{"formula": "Fm-3m Cs2TeBr6(111) on R-3m Bi2Te2Se(0001)", "xc": "r²SCAN+rVV10 with HSE06 band edges", "remark": "this method missed its lab check", "conduction band offset E_c(Cs2TeBr6) − E_c(Bi2Te2Se) [eV]": 1.25}
{"formula": "I-43d Bi4Si3O12(100) on P41212 SiO2(001)", "xc": "r²SCAN+rVV10 with HSE06 band edges", "remark": "this method missed its lab check", "conduction band offset E_c(Bi4Si3O12) − E_c(SiO2) [eV]": -0.91}
{"formula": "BiOBr(001)/SrS2(001) heterointerface", "xc": "r²SCAN+rVV10 with HSE06 band edges", "remark": "this method missed its lab check", "conduction band offset E_c(BiOBr) − E_c(SrS2) [eV]": -2.03}
{"formula": "LaScO3(001)/PbS(110) heterointerface", "xc": "r²SCAN+rVV10 with HSE06 band edges", "remark": "this method missed its lab check", "conduction band offset E_c(LaScO3) − E_c(PbS) [eV]": 3.26}